bixbyite In2O3 (space group Ia-3), Mn on In's site, charge +1, spin 3/2, on the In site with 6 O at a mean 2.18 Å, about S6 symmetry, nucleus: In with 6 O at 2.11 to 2.22 Å, 3.82 Å from the atom with the most spin, mean of 6 alike
functional: HSE06 hybrid DFT
quadrupole coupling eQVzz/h of ¹¹⁵In: -137 MHz
field-gradient asymmetry η: 0.48
net spin on the atom (in its Voronoi cell): 0.001 electrons
net s spin on the atom (in its PAW sphere): 0.001 electrons
net p spin on the atom (in its PAW sphere): 0.001 electrons
net d spin on the atom (in its PAW sphere): -0.001 electrons

InGaZnO₄ (space group P2/m, no. 10), Li_{Zn}-V_{O} pair, Ga and Zn ordered in rows, charge 0, spin 1/2, on the O site with 3 In and 1 Zn at a mean 2.12 Å, about Cs symmetry, nucleus: In with 6 O at 2.14 to 2.21 Å, 5.79 Å from the atom with the most spin
functional: r²SCAN on HSE06 geometries
remark: this charge is never the stable one
quadrupole coupling eQVzz/h of ¹¹⁵In: 144 MHz
net spin on the atom (in its Voronoi cell): 0.002 electrons

monoclinic HfO₂, In_{Hf}, charge 0, spin 1/2, about C1 symmetry, nucleus: In with 7 O at 2.09 to 2.49 Å, part of the defect, 2.49 Å from the atom with the most spin
functional: r²SCAN on HSE06 geometries
remark: a lower, rearranged state exists
quadrupole coupling eQVzz/h of ¹¹⁵In: 156 MHz
net spin on the atom (in its Voronoi cell): 0.001 electrons

wurtzite ZnO, In_{Zn}-V_{Zn} pair, charge +1, spin 1, about Cs symmetry, nucleus: In with 4 O at 1.99 to 2.14 Å, part of the defect, 4.57 Å from the atom with the most spin
functional: r²SCAN on HSE06 geometries
remark: the sign means little, as η is near 1
quadrupole coupling eQVzz/h of ¹¹⁵In: 217 MHz